TaNb2Te2Se4 in P3m1 by r2SCAN+rVV10 → DOS at EF with SOC 0.55 per eV per atom
Rh2Pt3 in I4/mmm by r²SCAN → DOS at EF with SOC 1.38 per eV per atom, spin-orbit-corrected cohesive energy E_coh 5.22 eV/atom
Cu8TeS4 in Cm by r²SCAN → DOS at EF with SOC 0.41 per eV per atom
RuIr2 in I4/mmm by r²SCAN → DOS at EF with SOC 0.80 per eV per atom, spin-orbit-corrected cohesive energy E_coh 6.34 eV/atom
Zr4PtCu3 in Pmm2 by r²SCAN → DOS at EF with SOC 0.73 per eV per atom, spin-orbit-corrected cohesive energy E_coh 5.29 eV/atom
CoIrGa2 in P4/mmm by r²SCAN → DOS at EF with SOC 0.28 per eV per atom
ZrAgAuIn in F-43m by r²SCAN → DOS at EF with SOC 0.36 per eV per atom
Y2Zn5Sn in Cmcm by r²SCAN → DOS at EF with SOC 0.34 per eV per atom
Hf4InSnB2 in P-6m2 by r²SCAN → DOS at EF with SOC 0.39 per eV per atom
La2PtAuGe4 in Amm2 by r²SCAN → DOS at EF with SOC 0.35 per eV per atom
Ti3Nb3Sb2 in Pmm2 by r²SCAN → DOS at EF with SOC 1.16 per eV per atom
Pd8Bi2Sb in Immm by r²SCAN → DOS at EF with SOC 0.41 per eV per atom
NiRh4Ir in Cmc21 by r²SCAN → DOS at EF with SOC 1.27 per eV per atom, spin-orbit-corrected cohesive energy E_coh 5.30 eV/atom
Ba6BiPo2I3 in C2/m by r2SCAN+rVV10 → DOS at EF with SOC 0.38 per eV per atom
Sr2AgBi2 in C2/m by r2SCAN+rVV10 → DOS at EF with SOC 0.20 per eV per atom
Rh7Pt4Ga in P-1 by r²SCAN → DOS at EF with SOC 1.22 per eV per atom
La6RhAu2 in P2_1/c by r²SCAN → DOS at EF with SOC 0.99 per eV per atom
Cs2Cu2IrO6 in R-3m by r2SCAN+U → DOS at EF with SOC 0.43 per eV per atom
VWMo6 in P4/mmm by r²SCAN → DOS at EF with SOC 0.46 per eV per atom
SrRuIrSn2 in P4/nmm by r²SCAN → DOS at EF with SOC 0.58 per eV per atom
Zr5ZnSb9 in P4/n by r²SCAN → DOS at EF with SOC 0.30 per eV per atom
RbIrO3 in Cmcm by r²SCAN → DOS at EF with SOC 0.38 per eV per atom, spin-orbit-corrected cohesive energy E_coh 4.32 eV/atom
Nb2VSb in P4_2/mmc by r²SCAN → DOS at EF with SOC 0.44 per eV per atom
Y5Sn3 in I4/mcm by r²SCAN → DOS at EF with SOC 0.52 per eV per atom
Sc2CuSb4 in P-4m2 by r²SCAN → DOS at EF with SOC 0.38 per eV per atom
LaAuSb2 in P4/nmm by r2SCAN+rVV10 → DOS at EF with SOC 0.25 per eV per atom
TaFeRuGe in F-43m by r²SCAN → DOS at EF with SOC 0.30 per eV per atom
SrRuPdSn2 in P4/nmm by r²SCAN → DOS at EF with SOC 0.54 per eV per atom
CeAuSb in P63/mmc by r2SCAN+rVV10 → DOS at EF with SOC 0.05 per eV per atom
Mg3Sn7 in C2/m by r²SCAN → DOS at EF with SOC 0.46 per eV per atom
Cu6AmO8Cl in Fm-3m by r²SCAN → DOS at EF with SOC 0.05 per eV per atom
CoPtGe4 in R-3m by r²SCAN → DOS at EF with SOC 0.23 per eV per atom